bare Ru(0001), reaction HfCl4 → HfCl3* + Cl* at a full inhibitor layer of butanal (bound by butanal → C4H7O* + ½ H2; 3.8 per nm²), less one molecule per cell,, 1.57 nm² cell by optB88-vdW//r2SCAN+rVV10 (remark: not checked against measurements; the inhibitors move aside, over an unknown barrier) → reaction energy (from the separated reactants to the adsorbed products) -2.52 eV
hydroxylated m-ZrO₂(1̄11) with 4.5 × 10¹⁴ bridging OH/cm², reaction C4H12NSi* + H2O → C4H13NOSi + H* at a full inhibitor layer of bis(dimethylamino)dimethylsilane (bound by SiMe2(NMe2)2 + H* → SiC4H12N* + C2H7N; 2.3 per nm²), cell footprint 1.33 nm², gas pressure set to 10 Pa by transition-state theory on optB88-vdW//r2SCAN+rVV10 (remark: r2SCAN+rVV10 missed its lab check on layers' densities and losses; a higher saddle may lie on the way; with estimated vibrations) → log10 of the rate constant of the reaction from the adsorbed state in s⁻¹ (250 °C) -0.8
amorphous InGaZnO₄, O atom (neighbours Ga at 1.85 Å (which has 4 O), Zn at 2.01 Å (4 O), Ga at 2.09 Å (5 O), Zn at 2.21 Å (5 O); 3.75 Å from the defect) at an O vacancy (charge 0; the missing O was bonded to 2 In and 1 Zn; nearest metals In at 1.8 Å, In at 1.8 Å, Zn at 2.9 Å, Zn at 3.4 Å and Ga at 3.6 Å), broadening width 1 eV, energies corrected to reproduce the experimental peak in ZnO by r2SCAN with half a core hole (remark: such values missed their lab check; a learned potential made the glass) → onset of the O K-edge absorption (where the cross-section reaches 0.25 Mb) 532.14 eV, centroid of the O K-edge absorption (over 528 to 548 eV) 539.06 eV, peak energy of the O K-edge absorption (1st of 3 peaks) 534.5 eV, peak energy of the O K-edge absorption (2nd of 3 peaks) 539.1 eV, peak energy of the O K-edge absorption (3rd of 3 peaks) 546.7 eV
a-InGaZnO (In:Ga:Zn = 2:1:3), In atom (bonded to 6 O; 3.07 Å from the defect) at interstitial H (charge -1; as H on metal; nearest metals Zn at 1.6 Å, Zn at 1.9 Å, Zn at 2.8 Å, Zn at 3.0 Å and In at 3.1 Å) by r2SCAN (remark: such values missed their lab check, which had only other elements; a learned potential made the glass; the structure isn't a minimum in HSE06; usually not the lowest form at this charge) → quadrupole coupling C_Q of ¹¹⁵In -239 MHz, field-gradient asymmetry η 0.78
a-InGaZnO (In:Ga:Zn = 2:1:2), O atom (bonded to 2 In and 1 Zn; 2.67 Å from the defect) at an O vacancy (charge +2; the missing O was bonded to 1 In, 1 Ga and 1 Zn; nearest metals Zn at 2.3 Å, Ga at 2.7 Å, In at 3.0 Å, In at 3.1 Å and Ga at 3.4 Å) by LAK on r2SCAN geometries (remark: such values missed their lab check; a learned potential made the glass) → quadrupole coupling C_Q of ¹⁷O 5.07 MHz
alpha-GaN, N vacancy, 1E20 defects/cc, defect charge +1, free-carrier scattering off by HSE06 (partly with r2SCAN force constants) + T-matrix and Boltzmann transport (remark: the same calculation in r2SCAN missed its lab check on dopants that give free carriers; the defect's scattering is probably a little low; a lower structure may have been missed; this charge state may not be the stable one) → lattice thermal conductivity at 300 K (perpendicular to c) 100 W/(m K), lattice thermal conductivity at 300 K (along c) 93.3 W/(m K)
amorphous HfO₂ (6.7 OH/nm²) after the reaction Ru(dmbd)(CO)₃ → Ru(dmbd)(CO)₂* + CO, reaction Ru(dmbd)(CO)2* + H2 → Ru(dmbd)(CO)2(H2) (which leaves the surface), simulation cell cross-section 1.19 nm² by r2SCAN+rVV10 (remark: one patch of a glass that a learned potential made; the precursor's own reaction is doubtful; the reference surface relaxed to a lower form; the saddle may be that of another motion) → Ru-H distance at the transition state (a bond that the reaction forms) 2.92 Å, Ru-O distance at the transition state (a bond that the reaction breaks) 3.43 Å, lower bound on the transition state's imaginary frequency 109 cm-1, zero-point correction to the transition-state energy (relative to the separated reactants) 0.02 eV
bond scission of adsorbed CH₂CH that gives CH₂C* and H* on iridium (211) by harmonic transition-state theory on RPBE//rev-vdW-DF2 → log10 of the forward rate constant in s⁻¹ (200 °C) 6.5, log10 of the forward rate constant in s⁻¹ (300 °C) 7.6, log10 of the forward rate constant in s⁻¹ (400 °C) 8.4, log10 of the backward rate constant in s⁻¹ (300 °C, per site at unit coverages) 6.1
GaF₃(011̄2) surface at its five-coordinated site, reaction Ga* + 3 F* + 2 CH3OH(g) → Ga vacancy + GaF(OCH3)2(g) + 2 HF(g) at a top Ga atom (originally bonded to 5 F), 2.01 nm^2 surface supercell by r2SCAN+rVV10 (remark: this method missed its lab check on which materials etch) → overall reaction energy per atom removed 5.23 eV
a 2-atom Ir cluster on α-cristobalite SiO2(101) with 4.9 Si-CH3 per nm², lowest form found, unreacted with the surface by rev-vdW-DF2 (remark: the same calculation in r2SCAN+rVV10 missed its lab check; rests on an intact structure that is metastable against reacting with the surface) → binding energy per atom against isolated adatoms (positive if bound) 2.43 eV, energy to detach one atom as an isolated adatom 4.86 eV, energy per atom relative to the bulk metal 4.82 eV, binding energy per atom against free atoms (positive if bound) 2.89 eV
Ge in No. 227, ordered substitutional alloy with Si occupying 1/2 of the Ge sites, neutral GeSi supercell, space group F4̄3m, (111)[112̄] shear, all other stress components relaxed by PBEsol (remark: not checked against measurements; earlier instabilities weren't tested) → ideal shear strength (first peak of the true stress) 5.96 GPa, engineering shear strain at the peak stress 29.8 %, change in the ideal shear strength from the pure host's 26.0 %
zinc-blende InP in F-43m, Ga on P's site, net spin 2 μB at charge 0 and 1 μB at charge -1 by DD-r2SCAN (remark: the spin is unsure) → transition level above valence band (0/-1) 0.81 eV, transition level below conduction band (0/-1) 0.67 eV
platinum (111) surface, bare before adsorption, with 5.0 × 10¹⁴ H atoms/cm² adsorbed, 0.80 nm^2 surface supercell by r2SCAN+rVV10 (remark: from a provisional projection; r2SCAN+rVV10's magnetism here may be an artefact) → mean H-Pt ICOHP (added H bonded to 3 Pt, in an fcc hollow) -1.69 eV, mean H-Pt bond order ICOBI (added H bonded to 3 Pt, in an fcc hollow) 0.23
free-standing (110) film of 11 cation layers cut from zinc blende (F-43m) ZnO, orientation given in the axes of a 4.5 × 4.5 × 4.5 Å cell, both faces clean by r2SCAN+rVV10 (remark: not checked against measurements) → mean bond length in cation layer 1 (counted from the surface, mean of both faces) 1.877 Å, mean bond length in cation layer 2 (counted from the surface, mean of both faces) 1.967 Å, mean bond length in cation layer 3 (counted from the surface, mean of both faces) 1.971 Å, mean bond length in cation layer 4 (counted from the surface, mean of both faces) 1.968 Å, mean bond length in cation layer 5 (counted from the surface, mean of both faces) 1.967 Å, mean bond length in cation layer 6 (counted from the surface, mean of both faces) 1.968 Å
SiHCl₂⁺ + I + 2e⁻ channel in electron ionization of gaseous SiHCl₂I by CCSD(T)//ωB97X-D3(BJ) (remark: not checked against measurements) → thermochemical threshold energy at 0 K 10.88 eV
P42/nmc-phase ZrO₂ whose cation sites are 3.12% Be and whose O sites are 1.56% vacant, the vacancies compensating the dopant, in-plane lattice fixed to the polar phase's (111) plane at -2% biaxial strain, most stable orientation of this phase, one Zr₃₁BeO₆₃ special quasirandom structure by r2SCAN+rVV10 → mean Bader charge of Be 1.76 e, mean Bader charge of Zr 2.69 e, mean Bader charge of O -1.35 e